First-principles data

r²SCAN run on tetragonal Sc3Rh5B2 (P4/mbm), (100) facet, Sc-terminated, with Rh beneath and, on the other side, B-terminated, with Rh beneath finished: mean surface energy = 2.27 J/m², mean tensile surface stress averaged over directions = 1.3 N/m
r²SCAN run on δ-AuSn (P63/mmc), (0001) surface, ending in Sn over Au and, on the other side, ending in Au over Sn finished: mean surface energy = 0.92 J/m², mean tensile surface stress averaged over directions = 1.4 N/m
r²SCAN run on tetragonal YPt2Ge2 (P4/nmm), (001) facet, Y-terminated, with Pt beneath and, on the other side, Ge-terminated, with 2 Pt beneath finished: mean surface energy = 1.46 J/m², mean tensile surface stress averaged over directions = 0.6 N/m
r²SCAN run on NiV4S8 (C2/m), (20-1) surface, ending in half a plane of Ni over S, 2 S, S and 3 V and, on the other side, ending in half a plane of Ni over S, 2 S, S and V finished: mean surface energy = 0.36 J/m², mean tensile surface stress averaged over directions = 0.2 N/m
r²SCAN run on orthorhombic La2Au5Al8Si2 (Cmmm), (001) facet, Au3Al4Si2-terminated, with La2Au2Al4 beneath and, on the other side, La2Au2Al4-terminated, with Au3Al4Si2 beneath finished: mean surface energy = 1.40 J/m², mean tensile surface stress averaged over directions = 1.0 N/m
r²SCAN run on chalcopyrite TlCuS2 (I-42d), (001) facet, terminated by a half layer of TlCu, with 2 S beneath finished: mean surface energy = 0.49 J/m², mean tensile surface stress averaged over directions = 0.5 N/m
r²SCAN run on τ-Ni20AlB14, (110) facet, terminated by a half layer of B, with 5 Ni beneath and, on the other side, terminated by a half layer of B, with Ni6AlB6 beneath finished: mean surface energy = 2.37 J/m², mean tensile surface stress averaged over directions = 2.6 N/m
r²SCAN+rVV10 run on triclinic Cs(C2HO4)(C2H2O4)·2H2O (P-1), (100) facet, terminated by CsH (out of CsH2), with O beneath and, on the other side, terminated by H (out of CsH2), with HO beneath finished: mean surface energy = 0.27 J/m², filled surface states above valence top = 0.25 eV, mean tensile surface stress averaged over directions = 0.2 N/m
r²SCAN run on tetragonal RhIn2 (P4/mmm), (110) facet, Rh-terminated, with 2 In beneath and, on the other side, terminated by 2 In, with Rh beneath finished: mean surface energy = 1.20 J/m², mean tensile surface stress averaged over directions = 0.1 N/m
r²SCAN run on cubic Y3InO (Pm-3m), (100) facet, YIn-terminated, with Y2O beneath and, on the other side, Y2O-terminated, with YIn beneath finished: mean surface energy = 1.04 J/m², mean tensile surface stress averaged over directions = 1.9 N/m
r²SCAN run on rhombohedral NiCr3(SO4)6 (R3), (01-12) facet, O-terminated, with a half layer of O and O beneath and, on the other side, terminated by a half layer of O, with O beneath finished: mean surface energy = 0.53 J/m², mean tensile surface stress averaged over directions = 0.7 N/m
r²SCAN run on Mn5GaSe8 (F-43m), (110) surface, ending in MnSe2 over MnSe2 and, on the other side, ending in Mn3GaSe4 over MnSe2 finished: mean surface energy = 0.51 J/m², mean tensile surface stress averaged over directions = 0.5 N/m
r²SCAN run on hexagonal WRu7 (P-6m2), (0001) facet, terminated by 4 Ru, with WRu3 beneath and, on the other side, WRu3-terminated, with 4 Ru beneath finished: mean surface energy = 2.78 J/m², mean tensile surface stress averaged over directions = 2.8 N/m
r²SCAN run on hexagonal ThIrAl (P-62m), (0001) facet, Ir2Al3-terminated, with Th3Ir beneath and, on the other side, Th3Ir-terminated, with Ir2Al3 beneath finished: mean surface energy = 1.86 J/m², mean tensile surface stress averaged over directions = 1.1 N/m
r²SCAN run on IrGe4 (P3121), (10-10) surface, ending in Ge over Ir and, on the other side, ending in Ge over Ge and IrGe2 finished: mean surface energy = 1.10 J/m², mean tensile surface stress averaged over directions = 1.1 N/m
r²SCAN run on hexagonal YNiSn (P-62m), (11-21) facet, terminated by 2 Ni, with 2 Y beneath and, on the other side, NiSn-terminated, with Y beneath finished: mean surface energy = 1.19 J/m², mean tensile surface stress averaged over directions = 1.4 N/m